formula & system & method & remark & result \\
\hline
pristine W(110) & reaction Hf(NEtMe)4 → C12H31HfN4* + H* (by C-H scission; Hf(NEtMe)4 = tetrakis(ethylmethylamido)hafnium) at a full inhibitor layer of aniline (bound by aniline → C6H6N* + ½ H2; 2.7 per nm²), 1.48 nm² surface unit cell, gas-phase pressure of 10 Pa & transition-state theory on optB88-vdW//r2SCAN+rVV10 & not checked against measurements; a product has no bond to the surface, and might desorb; assumes that the H is carried off; with estimated vibrations & log10 of net reaction events per site per second at 150 °C, disregarding competing reactions -3.3; log10 of net reaction events per site per second at 250 °C, disregarding competing reactions -4.1; log10 of net reaction events per site per second at 350 °C, disregarding competing reactions -4.5 \\
a-MoO3 surface (4.1 OH nm⁻²) representing the native oxide of molybdenum & reaction O-H* + HfCl4 → O-HfCl3* + HCl at a full inhibitor layer of bis(dimethylamino)dimethylsilane (bound by SiMe2(NMe2)2 + H* → SiC4H12N* + C2H7N; 2.0 per nm²), 1.46 nm² surface unit cell, gas-phase pressure of 10 Pa & transition-state theory on HSE06-D3(BJ)//r2SCAN+rVV10 & not checked against measurements; from a constrained structure, not a true saddle; one patch of a glass that a learned potential made; the products lie above the transition state; the separated products may be too high; the top may be a constrained point on the way into the layer; with estimated vibrations & log10 of net reaction events per site per second at 150 °C, disregarding competing reactions 4.1; log10 of net reaction events per site per second at 250 °C, disregarding competing reactions 4.1; log10 of net reaction events per site per second at 350 °C, disregarding competing reactions 3.9 \\
α-cristobalite SiO2(101) with 4.9 Si-H per nm² & reaction Si-H* + Mo(PhEt)2 → Si-Mo(PhEt)(PhEt·H)* (Mo(PhEt)2 = bis(ethylbenzene)molybdenum), 1.63 nm² cell, gas at 10 Pa & transition-state theory on optB88-vdW//r2SCAN+rVV10 & r2SCAN+rVV10 missed its lab check on sticking probabilities; a lower path may exist; the path runs on past a lower product; the product can fall back, so it assumes a further step that takes 1 s; the saddle may be that of another motion; with estimated vibrations & log10 of net reaction events per site per second at 150 °C, disregarding competing reactions -20.4; log10 of net reaction events per site per second at 250 °C, disregarding competing reactions -19.1; log10 of net reaction events per site per second at 350 °C, disregarding competing reactions -18.1; log10 of net reaction events per site per second at 450 °C, disregarding competing reactions -17.4 \\
amorphous HfO2 with 6.7 OH per nm² & reaction O-H* + HfCl4 → O-HfCl3* + HCl at a full inhibitor layer of acetylacetone (enol) (bound by Hacac + OH* → C5H7O2* + H2O; 3.3 per nm²), 1.19 nm² cell, gas at 10 Pa & transition-state theory on rev-vdW-DF2//r2SCAN+rVV10 & not checked against measurements; from a constrained structure, not a true saddle; one patch of a glass that a learned potential made; the inhibitors move aside, over an unknown barrier; the top may be a constrained point on the way into the layer; with estimated vibrations & log10 of net reaction events per site per second at 150 °C, disregarding competing reactions -7.2; log10 of net reaction events per site per second at 250 °C, disregarding competing reactions -6.1; log10 of net reaction events per site per second at 350 °C, disregarding competing reactions -5.3 \\
clean (100) surface of TiN & reaction Mo(CO)6 → Mo(CO)5* + CO* at a full inhibitor layer of 1-hexyne (bound by BuCCH → C6H9* + ½ H2; 5.6 per nm²), 1.78 nm² surface unit cell, gas-phase pressure of 10 Pa & transition-state theory on optB88-vdW//r2SCAN+rVV10 & not checked against measurements; from a constrained structure, not a true saddle; its electronic state is in doubt; the final products' energy is unknown; the inhibitors move aside, over an unknown barrier; with estimated vibrations & log10 of net reaction events per site per second at 150 °C, disregarding competing reactions -47.5; log10 of net reaction events per site per second at 250 °C, disregarding competing reactions -38.8; log10 of net reaction events per site per second at 350 °C, disregarding competing reactions -32.9 \\
hydroxylated monoclinic ZrO2 (-111) surface with a bridging OH density of 4.5 nm⁻² & reaction O-H* + Zr(NMe2)4 → O-Zr(NMe2)3* + HNMe2 (Zr(NMe2)4 = tetrakis(dimethylamido)zirconium) at a full inhibitor layer of aniline (bound by aniline + OH* → C6H6N* + H2O; 2.3 per nm²), less one molecule per cell,, 1.33 nm² surface unit cell, gas-phase pressure of 10 Pa & transition-state theory on optB88-vdW//r2SCAN+rVV10 & not checked against measurements; other bonds change too; with estimated vibrations & log10 of net reaction events per site per second at 150 °C, disregarding competing reactions 4.2; log10 of net reaction events per site per second at 250 °C, disregarding competing reactions 4.1; log10 of net reaction events per site per second at 350 °C, disregarding competing reactions 4.1 \\
Si(110) at 1 ML H coverage (one H on every top-layer Si) & reaction Si-H* + Hf(NEtMe)4 → Si-NEtMe* + HfH(NEtMe)3 (Hf(NEtMe)4 = tetrakis(ethylmethylamido)hafnium), 1.25 nm² surface unit cell, gas-phase pressure of 10 Pa & transition-state theory on HSE06-D3(BJ)//r2SCAN+rVV10 & r2SCAN+rVV10 missed its lab check on sticking probabilities; crowded by its periodic images; from a constrained structure, not a true saddle; with estimated vibrations & log10 of net reaction events per site per second at 150 °C, disregarding competing reactions -9.5; log10 of net reaction events per site per second at 250 °C, disregarding competing reactions -8.2; log10 of net reaction events per site per second at 350 °C, disregarding competing reactions -7.4; log10 of net reaction events per site per second at 450 °C, disregarding competing reactions -6.7 \\
pristine Co(0001) & reaction C2H5O* + H2 → EtOH + H* at a full inhibitor layer of ethanol (bound by EtOH → C2H5O* + ½ H2; 5.4 per nm²), 1.47 nm² surface unit cell, gas-phase pressure of 10 Pa & transition-state theory on rev-vdW-DF2//r2SCAN+rVV10 & r2SCAN+rVV10 missed its lab check on layers' densities and losses; a bond of the adsorbed molecule is much longer than in the gas; the loss may only thin the layer & log10 of net reaction events per site per second at 150 °C, disregarding competing reactions -3.7; log10 of net reaction events per site per second at 250 °C, disregarding competing reactions -2.4; log10 of net reaction events per site per second at 350 °C, disregarding competing reactions -1.6; log10 of net reaction events per site per second at 450 °C, disregarding competing reactions -0.9 \\
pristine Ru(0001) & reaction Hf(NMe2)4 → Hf(NMe2)3* + NMe2* (Hf(NMe2)4 = tetrakis(dimethylamido)hafnium) at a full inhibitor layer of octylphosphonic acid (bound by OctPO3H2 → PC8H18O3* + ½ H2; 5.7 per nm²), less one molecule per cell,, 1.57 nm² surface unit cell, gas-phase pressure of 10 Pa & transition-state theory on optB88-vdW//r2SCAN+rVV10 & not checked against measurements; a surface atom is drawn up, over an unknown barrier; from a constrained structure, not a true saddle; the final products' energy is unknown; the reference layer relaxed to a lower form; with estimated vibrations & log10 of net reaction events per site per second at 150 °C, disregarding competing reactions -96.3; log10 of net reaction events per site per second at 250 °C, disregarding competing reactions -79.2; log10 of net reaction events per site per second at 350 °C, disregarding competing reactions -67.5 \\
pristine Pt(111) & reaction [C4H9O3P]H* + HfCl4 → [C4H9O3P]HfCl3* + HCl at a full inhibitor layer of butylphosphonic acid (bound by BuPO3H2 → PC4H10O3* + ½ H2; 4.8 per nm²), 1.67 nm² surface unit cell, gas-phase pressure of 10 Pa & transition-state theory on rev-vdW-DF2//r2SCAN+rVV10 & not checked against measurements; from a constrained structure, not a true saddle; with estimated vibrations & log10 of net reaction events per site per second at 150 °C, disregarding competing reactions -0.5; log10 of net reaction events per site per second at 250 °C, disregarding competing reactions -0.5; log10 of net reaction events per site per second at 350 °C, disregarding competing reactions -0.4 \\
Si0.5Ge0.5(100)-(2×1):H (1 H per dimer atom) & reaction Si-H* + MoCl5 → Si-Cl* + MoHCl4, 1.22 nm² surface unit cell, gas-phase pressure of 10 Pa & transition-state theory on r2SCAN+rVV10 & this method missed its lab check on sticking probabilities; one random arrangement of the alloy; the saddle may be that of another motion; with estimated vibrations & log10 of net reaction events per site per second at 150 °C, disregarding competing reactions 1.5; log10 of net reaction events per site per second at 250 °C, disregarding competing reactions 1.1; log10 of net reaction events per site per second at 350 °C, disregarding competing reactions 0.9; log10 of net reaction events per site per second at 450 °C, disregarding competing reactions 0.8 \\
native oxide of tungsten, modeled as amorphous WO3 with 4.1 OH per nm² & reaction O-H* + MoCl5 → O-MoCl4* + HCl at a full inhibitor layer of ethanol (bound by EtOH + OH* → C2H5O* + H2O; 3.4 per nm²), 1.46 nm² surface unit cell, gas-phase pressure of 10 Pa & transition-state theory on rev-vdW-DF2//r2SCAN+rVV10 & not checked against measurements; a surface atom is drawn up, over an unknown barrier; from a constrained structure, not a true saddle; one patch of a glass that a learned potential made; the products lie above the transition state; with estimated vibrations & log10 of net reaction events per site per second at 250 °C, disregarding competing reactions 2.8; log10 of net reaction events per site per second at 400 °C, disregarding competing reactions 2.5; log10 of net reaction events per site per second at 550 °C, disregarding competing reactions 2.2 \\
Ru(0001) surface covered by disordered RuO2 with 3.8 OH/nm² (Ru native-oxide model) & reaction O-H* + Hf(NMe2)4 → O-Hf(NMe2)3* + HNMe2 (Hf(NMe2)4 = tetrakis(dimethylamido)hafnium) at a full inhibitor layer of pyridine (bound by pyridine → pyridine*; 1.9 per nm²), less one molecule per cell,, 1.57 nm² surface unit cell, gas-phase pressure of 10 Pa & transition-state theory on rev-vdW-DF2//r2SCAN+rVV10 & not checked against measurements; from a constrained structure, not a true saddle; its electronic state is in doubt; one patch of a glass that a learned potential made; with estimated vibrations & log10 of net reaction events per site per second at 150 °C, disregarding competing reactions 4.1; log10 of net reaction events per site per second at 250 °C, disregarding competing reactions 4.1; log10 of net reaction events per site per second at 350 °C, disregarding competing reactions 4.0 \\
a-Si3N4 slab terminated by NH2 (4.3 nm⁻²) and NH (4.3 nm⁻²) & reaction Ru(acac)2(CO)2 → Ru(acac)2(CO)* + CO (Ru(acac)2(CO)2 = bis(acetylacetonato)dicarbonylruthenium), 2.33 nm² surface unit cell, gas-phase pressure of 10 Pa & transition-state theory on rev-vdW-DF2//r2SCAN+rVV10 & this method missed its lab check on sticking probabilities; its edge-sharing tetrahedra may be unusually reactive; one patch of a glass that a learned potential made; the saddle may be that of another motion; the slab has a lower form; with estimated vibrations & log10 of net reaction events per site per second at 150 °C, disregarding competing reactions -19.2; log10 of net reaction events per site per second at 250 °C, disregarding competing reactions -16.5; log10 of net reaction events per site per second at 350 °C, disregarding competing reactions -14.6; log10 of net reaction events per site per second at 450 °C, disregarding competing reactions -13.2 \\
bare Cu(111) & reaction [C4H7O2]* + Hf(NMe2)4 → NMe2* + [C4H7O2]Hf(NMe2)3* (Hf(NMe2)4 = tetrakis(dimethylamido)hafnium) at a full inhibitor layer of butanoic acid (bound by nPrCOOH → C4H7O2* + ½ H2; 6.1 per nm²), 1.48 nm² cell, gas at 10 Pa & transition-state theory on rev-vdW-DF2//r2SCAN+rVV10 & not checked against measurements; a surface atom is drawn up, over an unknown barrier; from a constrained structure, not a true saddle; the final products' energy is unknown; with estimated vibrations & log10 of net reaction events per site per second at 150 °C, disregarding competing reactions -45.5; log10 of net reaction events per site per second at 250 °C, disregarding competing reactions -37.8; log10 of net reaction events per site per second at 350 °C, disregarding competing reactions -32.6 \\
bare NiAl(110) & reaction C4H9S* → C4H9* + S* at a full inhibitor layer of butanethiol (bound by BuSH → C4H9S* + ½ H2; 6.5 per nm²), 0.92 nm² cell & transition-state theory on rev-vdW-DF2//r2SCAN+rVV10 & r2SCAN+rVV10 missed its lab check on layers' densities and losses; the product can fall back, so it assumes a further step that takes 1 s; the products may lie far above their lowest places; with estimated vibrations & log10 of net reaction events per site per second at 150 °C, disregarding competing reactions -6.4; log10 of net reaction events per site per second at 250 °C, disregarding competing reactions -5.3; log10 of net reaction events per site per second at 350 °C, disregarding competing reactions -4.5; log10 of net reaction events per site per second at 450 °C, disregarding competing reactions -3.9 \\